Computed values

Crystal & Theory & Remark & Result \\
\hline
Sn3Pt on top of a-HfO2 & r2SCAN with HSE06 band edges & a learned potential made the glass; doubtful & p-SBH 3.597 eV \\
crystalline HfC on top of a-HfO2, with 4.5 interfacial O atoms per nm² & r2SCAN with HSE06 band edges & a learned potential made the glass; doubtful & p-SBH 4.432 eV \\
Co3Nb on top of a-SiO2 & r2SCAN with HSE06 band edges & a learned potential made the glass; doubtful & p-SBH 5.11 eV \\
Ir3W on amorphous Al2O3 & r2SCAN with HSE06 band edges & a learned potential made the glass; doubtful & p-SBH 3.679 eV \\
a-Ge0.8B0.2O1.9–4H-SiC interface & r2SCAN with hybrid band edges & a learned potential made the glass & hole injection barrier 3.801 eV \\
a-Ti0.5Zr0.5O1.45N0.36–GaN interface & r2SCAN with hybrid band edges & a learned potential made the glass & hole injection barrier -0.105 eV \\
a-Ca2La2O5–4H-SiC interface & r2SCAN with hybrid band edges & a learned potential made the glass & hole injection barrier 2.055 eV \\
amorphous B0.9P0.1O1.6 on 4H-SiC & r2SCAN with hybrid band edges & a learned potential made the glass & hole injection barrier 3.838 eV \\